DFT results

Formula & System & Theory & Remark & Result \\
\hline
clean W(110) & HfCl4 adsorbed on a full inhibitor layer of octylphosphonic acid (bound by OctPO3H2 → PC8H18O3* + ½ H2; 5.4 per nm²), less one molecule per cell,, 1.48 nm² supercell, gas pressure 10 Pa & transition-state theory on r2SCAN+rVV10 & not checked against measurements; the reference layer relaxed to a lower form; with estimated vibrations & log10 of the equilibrium fractional coverage by the intact molecule, ignoring reactions (250 °C) -9.7 \\
amorphous SiO2 with 4.1 OH per nm² & MoCl5 adsorbed on a full inhibitor layer of phenol (bound by phenol + OH* → C6H5O* + H2O; 4.1 per nm²), 1.45 nm² cell, gas at 10 Pa & transition-state theory on rev-vdW-DF2//r2SCAN+rVV10 & not checked against measurements; one patch of a glass that a learned potential made; the slab has a lower form; with estimated vibrations & log10 of the equilibrium fractional coverage by the intact molecule, ignoring reactions (400 °C) -9.0 \\
chlorinated (-111) surface of monoclinic HfO$_{2}$ with terminal and bridging Cl coverages of 2.3 and 6.9 nm⁻², respectively & methoxo(methyl)bis(methylcyclopentadienyl)hafnium adsorbed, 1.31 nm² supercell, gas pressure 10 Pa & transition-state theory on rev-vdW-DF2//r2SCAN+rVV10 & not checked against measurements; includes the strain of a crowded layer & log10 of the equilibrium fractional coverage by the intact molecule, ignoring reactions (250 °C) -9.2 \\
clean Cu(111) & bis(ethylcyclopentadienyl)ruthenium adsorbed on a full inhibitor layer of 1-hexene (bound by BuCHCH2 → C6H11* + ½ H2; 2.7 per nm²), less one molecule per cell,, 1.48 nm² supercell, gas pressure 10 Pa & transition-state theory on rev-vdW-DF2//r2SCAN+rVV10 & not checked against measurements; the inhibitors move aside, over an unknown barrier; with estimated vibrations & log10 of the equilibrium fractional coverage by the intact molecule, ignoring reactions (250 °C) -5.2 \\
TiN(111) surface with a full O monolayer at bulk-continuation N sites, one in three O present as O-H & tetraisopropoxohafnium adsorbed, 1.62 nm² supercell, gas pressure 10 Pa & transition-state theory on rev-vdW-DF2//r2SCAN+rVV10 & not checked against measurements & log10 of the equilibrium fractional coverage by the intact molecule, ignoring reactions (250 °C) 0.0 \\
bare Ru(0001) & tetraisopropoxohafnium adsorbed on a full inhibitor layer of (dimethylamino)trimethylsilane (bound by SiMe3(NMe2) → SiC5H14N* + ½ H2; 1.9 per nm²), 1.57 nm² cell, gas at 10 Pa & transition-state theory on optB88-vdW//r2SCAN+rVV10 & not checked against measurements; with estimated vibrations & log10 of the equilibrium fractional coverage by the intact molecule, ignoring reactions (250 °C) -6.2 \\
clean Mo(110) & MoF6 adsorbed on a full inhibitor layer of bis(dimethylamino)dimethylsilane (bound by SiMe2(NMe2)2 → SiC6H17N2* + ½ H2; 2.0 per nm²), less one molecule per cell,, 1.54 nm² supercell, gas pressure 10 Pa & transition-state theory on r2SCAN+rVV10 & not checked against measurements; with estimated vibrations & log10 of the equilibrium fractional coverage by the intact molecule, ignoring reactions (400 °C) 0.0 \\